First-principles data

tetragonal B2 Co1 Pt1 [I-4m2] by PET-OMat-S (machine-learned potential) -> elastic stiffness constant C44 21.82 GPa, ν_VRH 0.429, longitudinal sound velocity vl (polycrystalline) 5.253 km/s, vt (polycrystal) 1.848 km/s, Debye temperature from elastic wave velocities 296.2 K